{"compound": "tetragonal Hf2CoN2", "space_group": "#139", "method": "DFT (r2SCAN)", "formation enthalpy [eV/atom]": -1.59}